DFT results

| formula | case | theory | remark | ligand uptake energy (negative = exothermic) [eV] |
|---|---|---|---|---|
| GaF₃(011̄2) surface at a six-coordinate site | reaction Ga* + F* + CH3OH(g) → Ga(OCH3)* + HF(g) at a top Ga atom (originally bonded to 6 F), 2.01 nm² cell | HSE06-D3(BJ)//r2SCAN+rVV10 | not checked against measurements; a state may be metastable | -0.24 |
| fluorinated monoclinic HfO2(-111), with 18.3 F per nm² | reaction Hf* + THF(g) → Hf(THF)* at a top Hf atom (originally bonded to 6 F; already out on the surface, 6.3 Å from its lattice site), in a rebuilt form of the surface, 1.31 nm² cell | RPBE//r2SCAN+rVV10 | not checked against measurements; a state may be metastable; the surface has many rebuilt forms, and lower ones may exist; the surface is metastable, as it has a lower form | 0.03 |